MACE-MPA-0 (machine-learned potential) predicts that tetragonal bismuth(III) arsenate [I4₁/amd] has a bulk modulus of 105 GPa.
DFT (PBEsol) predicts that hexagonal BaCo₂H₆ [P6/mmm] has a density of states within about 0.2 eV of the Fermi level of 0.318 states/eV per atom, a spin polarisation near the Fermi level of -53.05 % and a largest spin moment on one atom of 1.099 μB.
DFT (PBEsol) gives orthorhombic MnAl₂Ge [Cmcm] a net magnetic moment of 0.10 μB/atom.
r2SCAN meta-GGA gives monoclinic Ru₂Co₃Ni [Pm] (pressure: 3 GPa) a density of states within about 0.4 eV of the Fermi level of 1.022 states/eV per atom, a spin polarisation near the Fermi level of -26.75 % and a largest spin moment on one atom of 1.924 μB.